First-principles data

Within rev-vdW-DF2, tetragonal MgCdO₂ (No. 129) is found to have a direction-averaged hole mass m_h (harmonic mean) of 0.785 m0, an arithmetic mean of the Voigt and Reuss shear moduli of 65.35 GPa, a Hill-averaged Young's modulus of 169.9 GPa and a ν_H of 0.300.
Within GGA-PBE, trigonal RbAgCl₂ (No. 164) is found to have a direction-averaged hole mass m_h (harmonic mean) of 1.654 m0.
Within PBE+D3, AlBN2 (P-6m2) (at 0.5 GPa) (remark: doubtful) is found to have a direction-averaged hole mass m_h (harmonic mean) of 1.926 m0.
In3GaSe4 (P3m1) (+1% uniaxial strain along [0001], other dimensions held) was studied in PBE+D3, where its direction-averaged hole mass m_h (harmonic mean) equals 0.144 m0.
Within PBE+D4, LuGaO3 (Cm) (remark: doubtful) is found to have a direction-averaged hole mass m_h (harmonic mean) of 6.686 m0.
Within revPBE, rhombohedral AgAu₃O₂ (No. 166) is found to have a direction-averaged hole mass m_h (harmonic mean) of 0.449 m0.
trigonal Cs₂AgScCl₆ (No. 164) was studied in GGA-PBEsol, where its direction-averaged hole mass m_h (harmonic mean) equals 5.411 m0.
Within r²SCAN, Pb2InTaO6 (I4/m) is found to have a direction-averaged hole mass m_h (harmonic mean) of 0.998 m0.
Within PBE+D3(BJ), rhombohedral SbScSe₂Te (No. 160) is found to have a direction-averaged hole mass m_h (harmonic mean) of 0.528 m0.
orthorhombic Sr₂HfTiO₆ (No. 38) (-1.2% [100] uniaxial strain) was studied in GGA-PBEsol, where its direction-averaged hole mass m_h (harmonic mean) equals 1.297 m0, its E_strain equals 1.696 meV per atom and its uniaxial stress (tension positive) equals -3.344 GPa.
hexagonal WMo₃S₈ (No. 187) was studied in rSCAN, where its direction-averaged hole mass m_h (harmonic mean) equals 0.670 m0.
Within DFT-LDA, a sheet of CdI2 (-2% biaxial strain in its plane) is found to have a direction-averaged hole mass m_h (harmonic mean) of 0.542 m0, an E_strain of 5.403 meV per atom and a mean normal membrane stress (tension positive) of -0.895 N/m.